Calculated properties

Crystal & Symmetry & Theory & Volume per atom [Å3/atom] \\
\hline
Sr2Cu4Zn5 & C2/m & r2SCAN & 19.0 \\